{"formula": "Gd2CN2O2", "sg": "P-3m1", "case": "+0.75% biaxial strain in the (0001) plane", "xc": "HSE06+BSE", "remark": "doubtful", "binding energy of the lowest direct exciton [eV]": 0.677, "refractive index at 589 nm with excitons": 2.055}
{"formula": "TaFe6Ga", "sg": "#123", "case": "+1.5% [001] uniaxial strain", "xc": "PBEsol+DMFT", "largest lasting moment of a d shell in the paramagnet [μB]": 1.471, "largest instantaneous moment of a d shell [μB]": 2.157}
{"formula": "perovskite SrFeO3", "case": "(111)-plane biaxial strain: +2%, cell clamped out of plane", "xc": "r2SCAN", "remark": "doubtful", "energy relative to the unstrained cell [meV/atom]": 10.33}
{"formula": "TlZnI3", "sg": "C2/m", "xc": "vdW-DF", "hole mass (harmonic mean over directions) [m_e]": 0.984}
{"formula": "URuIn5", "sg": "P4/mmm", "xc": "MACE-MPA-0 (machine-learned potential)", "remark": "not the ground state", "volume [Å³/atom]": 23}
{"formula": "NbTiCo10", "sg": "P312", "case": "at 1.5 GPa", "xc": "PBEsol", "volume [Å³/atom]": 11}
{"formula": "OsMn2Al3", "sg": "#123", "xc": "SevenNet-0 (machine-learned potential)", "remark": "without LO-TO splitting", "highest zone-center phonon [cm-1]": 306}
{"formula": "cubic double perovskite Ba2BiTaO6", "case": "under an applied pressure of 5 GPa", "xc": "r2SCAN", "volume [Å³/atom]": 15}
{"formula": "RuAg3Cu4", "sg": "#10", "xc": "PBEsol", "density [g/cm³]": 10.27, "mean distance to the nearest neighbour [Å]": 2.606, "lattice constant a [Å]": 4.744, "lattice constant b [Å]": 2.633, "lattice constant c [Å]": 8.895, "β of the conventional cell [°]": 98.96}
{"formula": "Mg2Zn2TeS3", "sg": "#8", "xc": "GLLB-SC", "remark": "doubtful", "hole mass (harmonic mean over directions) [m_e]": 0.461}
{"formula": "Mg3Cd2HgSe6", "sg": "#156", "case": "under an applied pressure of 8 GPa", "xc": "PBEsol", "electron effective mass [m_e]": 0.12}
{"formula": "Ca4Zr3O10", "sg": "I4/mmm", "case": "at 6 GPa", "xc": "HSE06", "volume [Å³/atom]": 14}
{"formula": "C14H14Cl2HgN2O", "sg": "#2", "xc": "HSE06+D3", "theoretical band gap [eV]": 2.9}
{"formula": "Co2PtCu2Al3", "sg": "#25", "xc": "MACE-MPA-0 (machine-learned potential)", "shear modulus (Hill average) [GPa]": 52.96, "Young's modulus (Hill average) [GPa]": 143.8, "Poisson's ratio (Hill average)": 0.358, "longitudinal speed of sound in a polycrystal [km/s]": 5.291, "transverse speed of sound in a polycrystal [km/s]": 2.488, "elastic Debye temperature [K]": 357.9}
{"formula": "InAl3P2As2", "sg": "#160", "xc": "PBEsol", "formation energy [eV/atom]": -0.4}
{"formula": "FeGaAl", "sg": "#107", "case": "under an applied pressure of 6 GPa", "xc": "HSE06", "theoretical smallest direct gap [eV]": 1.538}